GGA-PBEsol run on ordered In0.5Ga0.5N (Cc), In(Ga) (q = 0) center (site 1 of 2), 32-atom cell, from the pure elements finished: defect formation enthalpy ΔHf = 1.2 eV
PET-OMAD-S (machine-learned potential) run on SrMgPd2Ga (I-4m2), Pd(Ga) (q = 0) center, 25-atom cell, from the pure elements finished: defect formation enthalpy ΔHf = 0.4 eV
PET-OMat-S (machine-learned potential) run on ordered W0.25Mo0.75S0.5Te1.5 (Pmm2), S(Te) (q = 0) center (site 2 of 3), 24-atom cell, from the pure elements (remark: doubtful: it includes the strain energy of another functional's geometry) finished: defect formation enthalpy ΔHf = -0.8 eV
PET-OMAD-S (machine-learned potential) run on ScAgZn2 (F-43m), neutral Zn vacancy (next to 4 Sc and 4 Zn), 32-atom cell, from the pure elements finished: defect formation enthalpy ΔHf = 0.9 eV
PET-OMAD-S (machine-learned potential) run on Sc3PtC (Imma), neutral Sc-on-Pt antisite, 30-atom cell, from the pure elements finished: defect formation enthalpy ΔHf = 3.4 eV
r2SCAN meta-GGA run on Y3Si4 (Cmcm), Y(i) (q = 0) center, 28-atom cell, Si-rich finished: defect formation enthalpy ΔHf = 4.2 eV
r2SCAN meta-GGA run on FeCo2 (R3m), V(Fe) (q = 0) center (6-fold site), 24-atom cell, Fe-rich (remark: doubtful: it includes the strain energy of another functional's geometry) finished: defect formation enthalpy ΔHf = -0.2 eV
r2SCAN meta-GGA run on LaCoC (P42/mmc), neutral C vacancy, 24-atom cell, from the pure elements finished: defect formation enthalpy ΔHf = 1.0 eV
r2SCAN meta-GGA run on CaAu2 (Imma), V(Au) (q = 0) center, 24-atom cell, Ca-rich finished: defect formation enthalpy ΔHf = -0.1 eV
r2SCAN+rVV10 run on Pb2HgS2I2 (C2/m), V(Pb) (q = 0) center, 35-atom cell, from the pure elements finished: defect formation enthalpy ΔHf = 3.9 eV
PET-OMat-S (machine-learned potential) run on HfZr2MoN4 (P3m1), V(Hf) (q = 0) center, 32-atom cell, from the pure elements finished: defect formation enthalpy ΔHf = 2.1 eV
GGA-PBEsol run on Pb5SnTe6 (P2/m), Te(Pb) (q = 0) center (site 2 of 3), 24-atom cell, from the pure elements finished: defect formation enthalpy ΔHf = 1.7 eV
r2SCAN meta-GGA run on Sr2CaPbSe4 (P2/m), Pb(Ca) (q = 0) center, 32-atom cell, from the pure elements finished: defect formation enthalpy ΔHf = 3.3 eV
GGA-PBEsol run on Ba2YAg3Bi4 (P-4m2), neutral Y-on-Ba antisite, 30-atom cell, from the pure elements (remark: doubtful) finished: defect formation enthalpy ΔHf = 1.7 eV
PET-OMAD-S (machine-learned potential) run on ordered Hf1.5Zr0.5CN (C2/m), V(Hf) (q = 0) center (next to 2 C and 4 N), 32-atom cell, from the pure elements finished: defect formation enthalpy ΔHf = 5.0 eV
DFT-LDA run on Ag15In4Bi (P4/mmm), neutral Ag vacancy (site 3 of 6), 40-atom cell, from the pure elements (remark: doubtful: it includes the strain energy of another functional's geometry) finished: defect formation enthalpy ΔHf = 0.9 eV
HSE06 hybrid DFT run on Y3Au4Si4 (Immm), neutral Au-on-Si antisite (3-fold site), 33-atom cell, from the pure elements (remark: doubtful: it includes the strain energy of another functional's geometry) finished: defect formation enthalpy ΔHf = 1.0 eV
r2SCAN meta-GGA run on Ni12P5 (P-1), neutral P vacancy (10-fold site), 34-atom cell, P-rich finished: defect formation enthalpy ΔHf = 2.4 eV
HSE06 hybrid DFT run on CaRh2GaGe (I4mm), neutral Ca vacancy, 25-atom cell, from the pure elements (remark: doubtful: it includes the strain energy of another functional's geometry) finished: defect formation enthalpy ΔHf = 3.6 eV
BEEF-vdW run on TiFeSi (Pnma), neutral Fe vacancy, 24-atom cell, from the pure elements (remark: doubtful: it includes the strain energy of another functional's geometry) finished: defect formation enthalpy ΔHf = 1.9 eV
HSE06 hybrid DFT run on ordered MoS0.25Se0.25Te1.5 (Cm), V(Te) (q = 0) center (site 5 of 6), 24-atom cell, from the pure elements (remark: doubtful: it includes the strain energy of another functional's geometry) finished: defect formation enthalpy ΔHf = 2.7 eV
r2SCAN+SOC run on In3Ga5As8 (P1), neutral As vacancy (site 7 of 8), 32-atom cell, from the pure elements (remark: doubtful: it includes the strain energy of another functional's geometry) finished: defect formation enthalpy ΔHf = 3.6 eV
r2SCAN+SOC run on PdAuBi6 (R-3), V(Au) (q = 0) center, 32-atom cell, from the pure elements (remark: doubtful: it includes the strain energy of another functional's geometry) finished: defect formation enthalpy ΔHf = 0.4 eV
optB88-vdW run on Na3Ca3InP4 (P63mc), neutral Ca-on-Na antisite, 44-atom cell, from the pure elements (remark: doubtful: it includes the strain energy of another functional's geometry) finished: defect formation enthalpy ΔHf = -0.4 eV
MACE-MPA-0+D3(BJ) (machine-learned potential) run on LiAgGa2S4 (I-4), V(Ag) (q = 0) center, 32-atom cell, from the pure elements finished: defect formation enthalpy ΔHf = 1.0 eV
GGA-PBEsol run on CsMnO6At (P312), Cs(i) (q = 0) center, 27-atom cell, from the pure elements finished: defect formation enthalpy ΔHf = -2.5 eV
AM05 run on YRu2GeC (Cmcm), C(i) (q = 0) center, 30-atom cell, from the pure elements (remark: doubtful: it includes the strain energy of another functional's geometry) finished: defect formation enthalpy ΔHf = 1.5 eV
PET-OMat-S (machine-learned potential) run on La2Au4Ga3Sb (P-4m2), neutral Ga-on-La antisite, 30-atom cell, from the pure elements finished: defect formation enthalpy ΔHf = 3.2 eV
r2SCAN meta-GGA run on Y8As3Te4Se (R-3m), V(Te) (q = 0) center (site 2 of 2), 32-atom cell, from the pure elements finished: defect formation enthalpy ΔHf = 3.9 eV
GGA-PBEsol run on TaW4N5 (P-6m2), V(N) (q = 0) center (site 3 of 3), 40-atom cell, from the pure elements (remark: doubtful) finished: defect formation enthalpy ΔHf = 0.1 eV
r2SCAN meta-GGA run on Mg3AgCu2 (P4/mmm), neutral C interstitial, 24-atom cell, from the pure elements finished: defect formation enthalpy ΔHf = 1.6 eV
vdW-DF2 run on ordered In0.125Ga0.5Al0.375N (Pm), Ga(In) (q = 0) center, 64-atom cell, from the pure elements (remark: doubtful: it includes the strain energy of another functional's geometry) finished: defect formation enthalpy ΔHf = -2.5 eV